Computed values

crystal, system, theory, remark, result
α-cristobalite SiO2(101) with 2.4 OSi(CH3)3 nm⁻² and 2.4 OH nm⁻², "reaction O-H* + AlMe3 → O-AlMe2* + CH4 (first ligand exchange), 1.63 nm² supercell", r2SCAN+rVV10, -, vacuum-referenced highest occupied level of the unreacted slab -6.86 eV; slab ε_LUMO referenced to the vacuum level (before reaction) -0.95 eV; outward dipole moment of the cell at the transition state relative to the unreacted surface -0.14 e Å
H-terminated Ge(110) (one H per surface Ge atom), "etch step (*Ge)(*GeH)2GeCl + HF(g) → (*Ge)(*GeH)GeClF + *GeH2 (HF breaking the Ge-Ge chain bond), 1.36 nm² surface cell", r2SCAN+rVV10, "its k-points omit Γ, so the gap may be too wide", "vacuum-aligned HOMO level of the starting slab -5.20 eV; position of the slab's lowest empty level prior to reaction, with the vacuum level set to zero -3.08 eV"